{"compound": "InRh2NiC", "space_group": "P4/mmm", "method": "PBEsol", "wavenumber of the lowest-lying optical phonon at the Brillouin zone centre (negative if imaginary) [cm-1]": 104.2}
{"compound": "Zr2Co", "space_group": "I4/mcm", "method": "HSE06", "wavenumber of the lowest-lying optical phonon at the Brillouin zone centre (negative if imaginary) [cm-1]": 94.07}
{"compound": "monoclinic Cu2SiS3", "space_group": "Cc", "system": "+3% biaxial strain in the (001) plane", "method": "PBEsol", "wavenumber of the lowest-lying optical phonon at the Brillouin zone centre (negative if imaginary) [cm-1]": 64.23}
{"compound": "CuNiO2", "space_group": "C2/m", "method": "r2SCAN", "remark": "doubtful", "wavenumber of the lowest-lying optical phonon at the Brillouin zone centre (negative if imaginary) [cm-1]": 146.3}
{"compound": "ordered Zn0.5Hg0.5Se0.5Te0.5", "space_group": "P3m1", "system": "+3% isotropic strain within the (001) plane", "method": "Stillinger-Weber (force field)", "wavenumber of the lowest-lying optical phonon at the Brillouin zone centre (negative if imaginary) [cm-1]": 26.93}
{"compound": "Sc4InGaN6", "space_group": "P2/m", "method": "PET-OMat-S (machine-learned potential)", "wavenumber of the lowest-lying optical phonon at the Brillouin zone centre (negative if imaginary) [cm-1]": 78.96}
{"compound": "LaSc3S4", "space_group": "Pm-3m", "system": "+1.5% biaxial strain in the (001) plane", "method": "MACE-MPA-0 (machine-learned potential)", "wavenumber of the lowest-lying optical phonon at the Brillouin zone centre (negative if imaginary) [cm-1]": 35.59}
{"compound": "In2AlBAs4", "space_group": "Amm2", "method": "LDA", "wavenumber of the lowest-lying optical phonon at the Brillouin zone centre (negative if imaginary) [cm-1]": 42.43}